{"formula": "anosovite-type N5Ta3", "xc": "r2SCAN", "occupation n_5d per Ta atom": 2.5, "occupied Ta 5d band centre relative to the VBM [eV]": -4.04, "occupation n_2p per N atom": 4.2, "occupied N 2p band centre relative to the VBM [eV]": -3.05}
{"formula": "triclinic C26H38Cl2N2O4Ru2", "sg": "P-1", "xc": "r2SCAN+rVV10", "occupation n_2p per N atom": 3.4, "occupied N 2p band centre relative to the VBM [eV]": -5.59, "occupation n_1s per H atom": 0.6, "occupied H 1s band centre relative to the VBM [eV]": -5.93, "occupation n_4d per Ru atom": 6.6, "occupied Ru 4d band centre relative to the VBM [eV]": -2.32}
{"formula": "MgPt5Ag2", "sg": "I4/mmm", "xc": "r2SCAN", "occupation n_5d per Pt atom": 9.1, "occupied Pt 5d band center relative to the Fermi level [eV]": -3.08, "occupation n_4d per Ag atom": 9.8, "occupied Ag 4d band center relative to the Fermi level [eV]": -4.50}
{"formula": "Sr2InBiP", "sg": "P21/m", "xc": "r2SCAN+rVV10", "occupation n_5s per In atom": 1.3, "occupied In 5s band center relative to the Fermi level [eV]": -5.69, "occupation n_5p per In atom": 2.1, "occupation n_6s per Bi atom": 1.7, "occupied Bi 6s band center relative to the Fermi level [eV]": -10.81, "occupation n_6p per Bi atom": 4.1}
{"formula": "orthorhombic Bi4PtRh2", "sg": "Fdd2", "xc": "r2SCAN", "occupation n_6p per Bi atom": 3.1, "occupied Bi 6p band center relative to the Fermi level [eV]": -3.31}
{"formula": "monoclinic CLi2O7PSb", "sg": "P21/m", "xc": "r2SCAN", "occupation n_3p per P atom": 1.1, "occupied P 3p band centre relative to the VBM [eV]": -5.72, "occupation n_2p per O atom": 4.9, "occupied O 2p band centre relative to the VBM [eV]": -3.66}
{"formula": "rhombohedral Ce2O12P3Rb", "sg": "R-3c", "xc": "r2SCAN", "occupation n_4p per Rb atom": 6.0, "occupied Rb 4p band centre relative to the VBM [eV]": -8.37, "occupation n_5d per Ce atom": 1.4, "occupied Ce 5d band centre relative to the VBM [eV]": -3.56, "occupation n_4f per Ce atom": 0.8, "occupied Ce 4f band centre relative to the VBM [eV]": -1.64}
{"formula": "monoclinic C7H5BrO2", "sg": "C2/c", "xc": "r2SCAN+rVV10", "occupation n_2p per C atom": 2.7, "occupied C 2p band centre relative to the VBM [eV]": -4.69, "occupation n_1s per H atom": 0.6, "occupied H 1s band centre relative to the VBM [eV]": -5.85, "occupation n_2p per O atom": 4.7, "occupied O 2p band centre relative to the VBM [eV]": -4.24}
{"formula": "Au2Ga3", "sg": "P-3m1", "xc": "r2SCAN", "occupation n_5d per Au atom": 9.5, "occupied Au 5d band center relative to the Fermi level [eV]": -5.43, "occupation n_4s per Ga atom": 1.3, "occupied Ga 4s band center relative to the Fermi level [eV]": -6.11, "occupation n_4p per Ga atom": 2.0, "occupied Ga 4p band center relative to the Fermi level [eV]": -4.18}
{"formula": "orthorhombic GeY", "sg": "Pnma", "xc": "r2SCAN", "occupation n_4d per Y atom": 2.1, "occupied Y 4d band center relative to the Fermi level [eV]": -2.12, "occupation n_4s per Ge atom": 1.3, "occupied Ge 4s band center relative to the Fermi level [eV]": -8.83, "occupation n_4p per Ge atom": 2.9, "occupied Ge 4p band center relative to the Fermi level [eV]": -2.83}
{"formula": "monoclinic C12H10MnN4O10", "sg": "C2/c", "xc": "r2SCAN+rVV10", "occupation n_3d per Mn atom": 5.2, "occupied Mn 3d band centre relative to the VBM [eV]": -1.69, "occupation n_2p per C atom": 2.1, "occupied C 2p band centre relative to the VBM [eV]": -6.80, "occupation n_2p per O atom": 4.8, "occupied O 2p band centre relative to the VBM [eV]": -5.11}
{"formula": "LaY2PdPt2Sn3", "sg": "Amm2", "xc": "r2SCAN", "occupation n_5p per Sn atom": 2.8, "occupied Sn 5p band center relative to the Fermi level [eV]": -3.00}